Compound, System, Method, Remark, Infrared intensity per cell of a single line as high as the gain peak [km/mol]
H-passivated Si(100)-2×1 surface made up of H–Si–Si–H dimers, "gain peak (mostly the symmetric C-H stretch of CH3 bonded to O) in the infrared difference spectrum (after less before, reacting groups only, field normal to the surface, 20 cm-1 line width) of the step Si-H* + Hf(MeCp)2Me(OMe) → Si-Hf(MeCp)2(OMe)* + CH4, cell covering 1.2 square nanometres", r2SCAN+rVV10, not checked against measurements; the product may have lower forms, 11
(2×1)-reconstructed Ge(100) surface with each dimer capped by one OH and one H and all OH on the same side of the row, "gain peak (mostly the O-H stretch of weakly hydrogen-bonded OH bonded to Ge; the higher in wavenumber of 2 such) in the infrared difference spectrum (after less before, reacting groups only, field normal to the surface, 20 cm-1 line width) of the step O-H* + SiMe3(NMe2) → O-SiMe3* + HNMe2, cell covering 1.3 square nanometres", r2SCAN+rVV10, not checked against measurements; the product may have lower forms, 14
"hydroxylated α-cristobalite SiO₂(101) (single silanols, 4.9 OH/nm²)", "gain peak (mostly the O-H stretch of hydrogen-bonded OH bonded to Hf and Si) in the infrared difference spectrum (after less before, reacting groups only, field normal to the surface, 20 cm-1 line width) of the step O-HfCl3* + H2O2 → O-HfCl2(OOH)* + HCl (earlier: HfCl4 binds at O-H and loses Cl as HCl), cell covering 1.6 square nanometres", r2SCAN+rVV10, not checked against measurements; the product may have lower forms, 14
clean Si₀.₅Ge₀.₅(001)-2×1 slab, "gain peak (mostly the Ge-H stretch of GeH3 bonded to Si) in the infrared difference spectrum (after less before, reacting groups only, field normal to the surface, 20 cm-1 line width) of the step GeH4(g) → GeH3* + H* (at the two atoms of one dimer (bare Si and bare Si)), cell covering 2.5 square nanometres", r2SCAN+rVV10, not checked against measurements; the product may have lower forms, 29
bare (0001) surface of hexagonal La₂O₃, "gain peak (mostly the antisymmetric C-H stretch of CH3 bonded to Si; the higher in wavenumber of 2 such) in the infrared difference spectrum (after less before, reacting groups only, field normal to the surface, 20 cm-1 line width) of the step SiMe3(NMe2) → SiMe3* + NMe2*, cell covering 1.2 square nanometres", r2SCAN+rVV10, not checked against measurements; the product may have lower forms, 11
(0001) surface of β-Si₃N₄ bearing 6.0 NH₂ and 6.0 NH per square nanometer, "gain peak (mostly the symmetric stretch of H bonded to two B) in the infrared difference spectrum (after less before, reacting groups only, field normal to the surface, 20 cm-1 line width) of the step N-H* + B2H6 → N-B2H5* + H2, cell covering 1.5 square nanometres", r2SCAN+rVV10, not checked against measurements; the product may have lower forms, 9.0
bare copper (111) substrate, "gain peak (mostly the rock of CH3 bonded to N) in the infrared difference spectrum (after less before, reacting groups only, field normal to the surface, 20 cm-1 line width) of the step SiMe3(NMe2) → SiMe3* + NMe2*, cell covering 0.9 square nanometres", r2SCAN+rVV10, not checked against measurements; the product may have lower forms, 1.7
bare ruthenium (0001) substrate, "gain peak (mostly the C-C stretch of CH bonded to two C and Ru) in the infrared difference spectrum (after less before, reacting groups only, field normal to the surface, 20 cm-1 line width) of the step RuCp2 → Ru(C5H5)* + C5H5*, cell covering 1.0 square nanometres", r2SCAN+rVV10, not checked against measurements; the product may have lower forms, 3.5
hydroxylated m-HfO₂(-111) with 2.3 terminal and 2.3 bridging OH groups per nm², "gain peak (mostly the antisymmetric C-H stretch of CH3 bonded to C) in the infrared difference spectrum (after less before, reacting groups only, field normal to the surface, 20 cm-1 line width) of the step O-H* + GaEt3 → O-GaEt2* + C2H6, cell covering 1.3 square nanometres", r2SCAN+rVV10, not checked against measurements; the product may have lower forms, 39
"Mo(110), with half a layer of O in threefold hollows (2×1)", "gain peak (mostly the scissor of NH2 bonded to Mo and N) in the infrared difference spectrum (after less before, reacting groups only, field normal to the surface, 20 cm-1 line width) of the step N2H4 → NHNH2* + H* (N2H4 dissociates at a bond to H), 1.1 nm² cell", r2SCAN+rVV10, not checked against measurements; the product may have lower forms, 18
bare tungsten (110) substrate, "gain peak (mostly the C-O stretch of O bonded to C and W) in the infrared difference spectrum (after less before, reacting groups only, field normal to the surface, 20 cm-1 line width) of the step Mo(CO)6 → Mo(CO)5* + CO*, cell covering 1.1 square nanometres", r2SCAN+rVV10, not checked against measurements; the product may have lower forms, 5.0
"OH/H-terminated AlN(10-10) (one OH on each surface Al, one H on each surface N)", "gain peak (mostly the C-H stretch of CH3 bonded to N; the lower in wavenumber of 2 such) in the infrared difference spectrum (after less before, reacting groups only, field normal to the surface, 20 cm-1 line width) of the step O-H* + Hf(NMe2)4 → O-Hf(NMe2)3* + HNMe2, cell covering 0.9 square nanometres", r2SCAN+rVV10, not checked against measurements; noisy force constants; the product may have lower forms, 86
"(110) face of zinc-blende ZnS covered with one H₂S per outermost zinc atom, with one in three molecules dissociated into SH and H", "gain peak (mostly the less bonded S-H stretch of hydrogen-bonded SH2 bonded to Zn; the lower in wavenumber of 2 such) in the infrared difference spectrum (after less before, reacting groups only, field normal to the surface, 20 cm-1 line width) of the step S-H* + SiMe3(NMe2) → S-SiMe3* + HNMe2, cell covering 1.2 square nanometres", r2SCAN+rVV10, not checked against measurements; the product may have lower forms, 21
amorphous InGaZnO4 with 6.9 OH per nm², "gain peak (mostly the O-H stretch of OH bonded to Ga) in the infrared difference spectrum (after less before, reacting groups only, field normal to the surface, 20 cm-1 line width) of the step O-ZrCl3* + H2O → O-ZrCl2(OH)* + HCl (earlier: ZrCl4 binds at O-H and loses Cl as HCl), 1.2 nm² cell", r2SCAN+rVV10, "not checked against measurements; one small patch, and a learned potential made the glass; other bonds also changed, which the equation doesn't show; the product may have lower forms", 10
hydroxylated α-Al₂O₃(0001) (15.3 bridging OH/nm²), "gain peak (mostly the O-H stretch of hydrogen-bonded OH bonded to two Al and Ru) in the infrared difference spectrum (after less before, reacting groups only, field normal to the surface, 20 cm-1 line width) of the step Ru(dmbd)(CO)3 → Ru(dmbd)(CO)2* + CO (dmbd = 2,3-dimethylbutadiene), cell covering 1.4 square nanometres", r2SCAN+rVV10, not checked against measurements; the product may have lower forms, 18